A freestanding sheet of WNbS3Se [P2_1/m] (number of layers: 2) was studied in MS1, where its E_vac − EF equals 5.70 eV. The (100) surface of SrScPd2Al [I-4m2] (4.3 Å film) was studied in vdW-DF, where its E_vac − EF equals 2.27 eV.